* body-centered cubic tin: PBE+D3(BJ) DOS near EF (about ±0.2 eV) 0.574 states/eV per atom, ⟨vF⟩ 14.91 10⁵ m/s, Drude ħω_p (rms average over x, y and z) 11.62 eV, orientationally averaged ρλ figure of merit 5.689 10⁻¹⁶ Ω m², energy referenced to the white-tin (A5) structure 26.03 meV per atom
* NiCu2Al in P2/m: SCAN DOS near EF (about ±0.2 eV) 0.431 states/eV per atom, ⟨vF⟩ 5.613 10⁵ m/s
* TaWSi4 in Cmmm: r2SCAN meta-GGA DOS near EF (about ±0.2 eV) 0.218 states/eV per atom, Drude ħω_p (rms average over x, y and z) 4.423 eV, orientationally averaged ρλ figure of merit 17.91 10⁻¹⁶ Ω m²
* hcp cadmium, +0.8% uniaxial strain along [0001]: DFT (PBEsol) DOS near EF (about ±0.2 eV) 0.216 states/eV per atom, ⟨vF⟩ 14.44 10⁵ m/s, Drude ħω_p (rms average over x, y and z) 8.002 eV, basal-plane Drude plasma energy ħω_p 7.828 eV, c-axis Drude plasma frequency 8.341 eV, orientationally averaged ρλ figure of merit 12.08 10⁻¹⁶ Ω m²
* CrB-type nickel monoboride: DFT (PBE) DOS near EF (about ±0.2 eV) 0.304 states/eV per atom, ⟨vF⟩ 4.345 10⁵ m/s, Drude ħω_p (rms average over x, y and z) 4.785 eV, orientationally averaged ρλ figure of merit 11.21 10⁻¹⁶ Ω m²
* VZr₂CN₂ in I4mm, no. 107: DFT (PBEsol) DOS near EF (about ±0.2 eV) 0.565 states/eV per atom, spin polarization near the Fermi level 18.75 %, maximum local spin moment 0.402 μ_B
* fluorite-type LuH2 in Fm-3m: DFT (PBE) DOS near EF (about ±0.2 eV) 0.195 states/eV per atom, ⟨vF⟩ 7.141 10⁵ m/s
* AlC2 in P6/mmm, on the lattice of AlB2: r2SCAN meta-GGA DOS near EF (about ±0.2 eV) 0.381 states/eV per atom, ⟨vF⟩ 9.510 10⁵ m/s, Drude ħω_p (rms average over x, y and z) 12.19 eV, basal-plane Drude plasma energy ħω_p 13.51 eV, c-axis Drude plasma frequency 9.001 eV, orientationally averaged ρλ figure of merit 3.997 10⁻¹⁶ Ω m²
* Heusler LiNi₂Sn: DFT (PBEsol) DOS near EF (about ±0.2 eV) 0.612 states/eV per atom, ⟨vF⟩ 5.311 10⁵ m/s
* TaRuNiAl in P4mm, no. 99: r2SCAN meta-GGA DOS near EF (about ±0.2 eV) 0.890 states/eV per atom, ⟨vF⟩ 3.014 10⁵ m/s, Hill-averaged shear modulus GH 62.80 GPa, modulus of elasticity (Hill average) 171.1 GPa, elastic constant C11 266.8 GPa, elastic constant C12 144.8 GPa
* hexagonal nickel antimonide: WC DOS near EF (about ±0.2 eV) 0.507 states/eV per atom, ⟨vF⟩ 6.148 10⁵ m/s
* CdSnS₂ in P6̄m2, no. 187: DFT (PBE) DOS near EF (about ±0.2 eV) 0.107 states/eV per atom
* NbVC in P3m1, no. 156: DFT (PBE) DOS near EF (about ±0.2 eV) 0.573 states/eV per atom, ⟨vF⟩ 2.327 10⁵ m/s
* α-NiS in P63/mmc: DFT (PBE) DOS near EF (about ±0.2 eV) 0.669 states/eV per atom, ⟨vF⟩ 3.553 10⁵ m/s
* rock-salt LaP in Fm-3m, -0.75% uniaxial strain along [001]: DFT (PBE) DOS near EF (about ±0.2 eV) 0.104 states/eV per atom
* B32 lithium aluminide, at 10 GPa: revPBE DOS near EF (about ±0.2 eV) 0.154 states/eV per atom, ⟨vF⟩ 5.239 10⁵ m/s
* A15 Mo₃Ga: DFT-LDA DOS near EF (about ±0.2 eV) 0.447 states/eV per atom
* Ta₂WN₃ in P6̄2m, no. 189: DFT (PBEsol) DOS near EF (about ±0.2 eV) 0.486 states/eV per atom, Hill-averaged shear modulus GH 144.7 GPa, modulus of elasticity (Hill average) 380.0 GPa, elastic constant C11 494.1 GPa, elastic constant C12 277.6 GPa, elastic constant C13 214.7 GPa
* NbTa2C3 in P-3m1, on the lattice of HfTa2C3: DFT (PBE) DOS near EF (about ±0.2 eV) 0.332 states/eV per atom
* Al2CGe in P63/mmc: AM05 (remark: doubtful) DOS near EF (about ±0.2 eV) 0.114 states/eV per atom
* Ti₃CdC in Pm3̄m, no. 221: DFT-LDA DOS near EF (about ±0.2 eV) 0.678 states/eV per atom, Hill-averaged shear modulus GH 111.6 GPa, modulus of elasticity (Hill average) 274.9 GPa, elastic constant C11 357.2 GPa, elastic constant C12 77.21 GPa, elastic constant C44 95.90 GPa
* D022 titanium trialuminide, +1.6% uniaxial strain along [001], other dimensions held: DFT (PBEsol) DOS near EF (about ±0.2 eV) 0.415 states/eV per atom, ⟨vF⟩ 4.806 10⁵ m/s, Drude ħω_p (rms average over x, y and z) 4.282 eV, basal-plane Drude plasma energy ħω_p 4.431 eV, c-axis Drude plasma frequency 3.966 eV, orientationally averaged ρλ figure of merit 14.55 10⁻¹⁶ Ω m²
* cadmium selenide in P6₃/mmc, no. 194: AM05 DOS near EF (about ±0.2 eV) 0.064 states/eV per atom
* CaRh₂P₂ in I4/mmm, no. 139: DFT-LDA DOS near EF (about ±0.2 eV) 0.551 states/eV per atom